First-principles data

Formula  Symmetry  Method  Result
Ti10BBi6  No. 162  r²SCAN  average QTAIM atomic volume of Ti 12.9 Å³; average QTAIM atomic volume of B 16.3 Å³; average QTAIM atomic volume of Bi 30.4 Å³
Pd6SnTe  P4/mmm  r²SCAN  density of states at the Fermi level with spin-orbit coupling 0.63 per eV per atom
Bi2PtCa  No. 129  r2SCAN+rVV10  nearest-neighbour Pt–Bi distance 2.80 Å; nearest-neighbour Ca–Pt distance 3.19 Å; closest Bi–Bi contact distance 3.30 Å
GeMoO4  I41md  r2SCAN+U  basal-plane hole effective mass 2.4 m_0; hole effective mass along the c axis 4.3 m_0